H-substituted RuAl(100) (Al-terminated, one Al → H, site depth 5.8 Å), H sits at the side of the vacancy, whose formation is included by rev-vdW-DF2 -> H height above the topmost atoms of the clean surface -5.81 Å, H off-centering distance 1.12 Å, nearest-neighbor H–Ru distance 1.79 Å, nearest-neighbor H–Al distance 2.15 Å, Bader charge of the hydrogen atom -0.17 e, maximum displacement of the host atoms 0.11 Å